Computed values

We ran B2GP-PLYP-D3(BJ)//ωB97X-D3(BJ) on the reaction InCl₂(OCH₂CF₃)(g) + e⁻ → InCl₂⁻(g) + OCH₂CF₃(g) (remark: not checked against measurements) and found that its thermodynamic threshold energy at 0 K is -0.19 eV.

When the gas-phase ion-pair formation e⁻ + TaF3Cl → TaF3⁺ + Cl⁻ + e⁻ is calculated with PBE0-D3(BJ)//ωB97X-D3(BJ) (remark: not checked against measurements), the thermodynamic threshold energy at 0 K is 8.82 eV.

We ran ωB97M-V//ωB97X-D3(BJ) on the gas-phase dissociative electron attachment e⁻ + GeMe2(CF3) → GeMe2⁻ + CF3 (remark: not checked against measurements) and found that its thermodynamic threshold energy at 0 K is 1.67 eV.

When the gas-phase dissociative electron attachment e⁻ + MoO2Cl(OH) → MoO2Cl⁻ + OH is calculated with CCSD(T)//ωB97X-D3(BJ) (remark: not checked against measurements; some of this molecule's thresholds have a large triples correction; a ground state's spin is unsure), the thermodynamic threshold energy at 0 K is 2.19 eV.

When the gas-phase dissociative electron attachment e⁻ + SiH2(NEt2) → SiH2⁻ + NEt2 is calculated with B2GP-PLYP-D3(BJ)//ωB97X-D3(BJ) (remark: not checked against measurements), the thermodynamic threshold energy at 0 K is 1.99 eV.

When the gas-phase dissociative electron attachment e⁻ + Y(iPr-fmd)2 → Y(iPr-fmd) + iPr-fmd⁻ (iPr-fmd: N,N'-diisopropylformamidinato) is calculated with PBE0-D3(BJ)//ωB97X-D3(BJ) (remark: not checked against measurements), the thermodynamic threshold energy at 0 K is 2.91 eV.

We ran ωB97M-V//ωB97X-D3(BJ) on the electron-induced cleavage of a free GeF(OH)₂ molecule into neutral GeF(OH), the OH⁺ fragment ion and 2 outgoing electrons (remark: not checked against measurements) and found that its thermodynamic threshold energy at 0 K is 14.86 eV.

When the gas-phase dissociative electron attachment e⁻ + AlMe(vinyl) → Al(vinyl)⁻ + CH3 is calculated with ωB97M-V//ωB97X-D3(BJ) (remark: not checked against measurements), the thermodynamic threshold energy at 0 K is 1.76 eV.

We ran ωB97M-V//ωB97X-D3(BJ) on the dissociative attachment process e + ReO(OH) → O + Re(OH)⁻ in the gas phase (remark: not checked against measurements) and found that its thermodynamic threshold energy at 0 K is 5.84 eV.

When the electron-induced loss of a singly charged fluorine cation from gas-phase CHF₂CF₂CH₂F leaving neutral CHF₂CFCH₂F and 2 free electrons (parent molecule: 1,1,2,2,3-pentafluoropropane) is calculated with CCSD(T)//ωB97X-D3(BJ), the thermodynamic threshold energy at 0 K is 22.39 eV.

When the gas-phase dissociative ionization e⁻ + Sn(tBu)(NMe2)3 → Sn(NMe2)3 + tBu⁺ + 2 e⁻ is calculated with B2GP-PLYP-D3(BJ)//ωB97X-D3(BJ) (remark: not checked against measurements), the thermodynamic threshold energy at 0 K is 8.95 eV.

When the gas-phase dissociative ionization e⁻ + TaO(OMe) → Ta(OMe) + O⁺ + 2 e⁻ is calculated with B2GP-PLYP-D3(BJ)//ωB97X-D3(BJ) (remark: not checked against measurements; spin-contaminated), the thermodynamic threshold energy at 0 K is 21.96 eV.

We ran r²SCAN-D4//ωB97X-D3(BJ) on the gas-phase dissociative electron attachment e⁻ + RuCpH → RuCp + H⁻ (remark: not checked against measurements) and found that its thermodynamic threshold energy at 0 K is 2.57 eV.

We ran r²SCAN-D4//ωB97X-D3(BJ) on the gas-phase dissociative ionization e⁻ + GaMe(OMe) → GaMe⁺ + OCH3 + 2 e⁻ (remark: not checked against measurements) and found that its thermodynamic threshold energy at 0 K is 10.08 eV.

We ran PBE0-D3(BJ)//ωB97X-D3(BJ) on the gas-phase dissociative ionization e⁻ + IrO(OH) → Ir(OH)⁺ + O + 2 e⁻ (remark: not checked against measurements) and found that its thermodynamic threshold energy at 0 K is 14.30 eV.

We ran r²SCAN-D4//ωB97X-D3(BJ) on the gas-phase dissociative electron attachment e⁻ + SnCl4(NH3) → SnCl3(NH3) + Cl⁻ (remark: not checked against measurements) and found that its thermodynamic threshold energy at 0 K is -0.25 eV.

We ran CCSD(T)//ωB97X-D3(BJ) on the gas-phase dissociative ionization e⁻ + GaH(OtBu) → GaH + OtBu⁺ (rearranged) + 2 e⁻ (remark: not checked against measurements) and found that its thermodynamic threshold energy at 0 K is 8.40 eV.

We ran r²SCAN-D4//ωB97X-D3(BJ) on the production of OAc⁻ plus ZrCl₃ by dissociative attachment of a free electron to vapor-phase ZrCl₃(OAc) (remark: not checked against measurements) and found that its thermodynamic threshold energy at 0 K is 2.15 eV.

We ran ωB97M-V//ωB97X-D3(BJ) on the dissociative attachment process e + WO₂Cl → O + WOCl⁻ in the gas phase (remark: not checked against measurements; a ground state's spin is unsure) and found that its thermodynamic threshold energy at 0 K is 5.02 eV.

When the gas-phase dissociative electron attachment e⁻ + BeCl → Be + Cl⁻ is calculated with r²SCAN-D4//ωB97X-D3(BJ) (remark: not checked against measurements), the thermodynamic threshold energy at 0 K is 0.77 eV.

We ran PBE0-D3(BJ)//ωB97X-D3(BJ) on the gas-phase dissociative electron attachment e⁻ + Nb(O)Me2 → NbMe2 + O⁻ (remark: not checked against measurements) and found that its thermodynamic threshold energy at 0 K is 6.17 eV.

We ran r²SCAN-D4//ωB97X-D3(BJ) on the gas-phase dissociative electron attachment e⁻ + BH(OH) → BH⁻ + OH (remark: not checked against measurements) and found that its thermodynamic threshold energy at 0 K is 5.45 eV.

We ran ωB97M-V//ωB97X-D3(BJ) on the gas-phase dissociative electron attachment e⁻ + Ir(hfac)(C2H4)2 → Ir(hfac)(C2H4)⁻ + C2H4 (hfac: hexafluoroacetylacetonato) (remark: not checked against measurements) and found that its thermodynamic threshold energy at 0 K is 0.39 eV.

We ran PBE0-D3(BJ)//ωB97X-D3(BJ) on the dissociative attachment process e + RuF₂Cl₂ → Cl + RuF₂Cl⁻ in the gas phase (remark: not checked against measurements; a ground state's spin is unsure) and found that its thermodynamic threshold energy at 0 K is -0.77 eV.